First-principles data

Formula	Case	Functional	Remark	E_ads of the reactant (negative if bound) [eV]	Relative energy of the separated products (separated reactants = 0) [eV]	Energy of the adsorbed products relative to the separated reactants [eV]	Energy required to desorb the volatile reaction product [eV]
low-quartz SiO2 (0001) surface capped with F at 9.7 atoms per nm²	etch step (*O)SiF3 + CF4(g) → *OCF3 + SiF4(g) (CF4 breaking the last Si-O back bond; once the site has reacted with 1 HF), simulation box with 1.44 nm² in-plane area	HSE06-D3(BJ)//r2SCAN+rVV10 with a ωB97M-V cluster correction	not checked against measurements	-0.13	0.20	-0.01	0.21